Simulation summary

GaInZn2O5 in P6_3/mmc, #194, biaxial ε_∥ = +1.5%, (0001) plane / PET-OMat-S (machine-learned potential) / strain-induced change in total energy: 3.913 meV per atom / average of the two in-plane principal stresses (tension taken as positive): 3.312 GPa
WZrN2 in P-3m1, #164 / DFT-PBE / electronic DOS in a window of about ±0.2 eV centered on the Fermi energy: 0.284 states/eV per atom / Fermi-surface average of v_F: 3.946 10⁵ m/s
RuFeP in Amm2, #38 / MACE-MPA-0 (machine-learned potential) / bulk modulus K: 223 GPa
Li3SbS4 (lithium thioantimonate) in I-43m, #217 / LAK / theoretical E_g: 2.71 eV